Task: estimate the DFT (PBEsol) result for BaIrO$_5$ (P$\bar{1}$).
Answer: DOS near E$_F$ (about ±0.4 eV) 0.573 states/eV per atom

Q: What does DFT (r2SCAN) give for Au substituting for Cu in Ir7Cu (Fm-3m) (1 in 4)?
A: The length of lattice vector a is 7.674 angstrom, the doped-site bond distance d$_{avg}$, averaged over the 12 nearest neighbours is 2.760 angstrom and the change in cell volume per atom is 1.023 %.

Task: estimate the optPBE-vdW result for Sn substituting for Si in SiSSe (Cmmm) (1 in 8).
Answer: calculated largest eigenvalue gap in the neighborhood of the Fermi level 1.524 eV and calculated E$_{gap}$ (HOMO-LUMO) 1.524 eV

Q: What does DD-r2SCANH give for Sb at the Si position in petedunnite (CaZnSi$_2$O$_6$) (substituted fraction x = 1/8)?
A: The calculated E$_{gap}$ (HOMO-LUMO) is 3.415 eV, the net magnetic moment of the simulation cell (spin only) is 1 Bohr magnetons and the largest local magnetic moment (spin contribution) is 0.211 Bohr magnetons.